Simulation summary

When Si (space group P21/m) is calculated with r²SCAN, the VB1–VB2 splitting is 0.33 eV.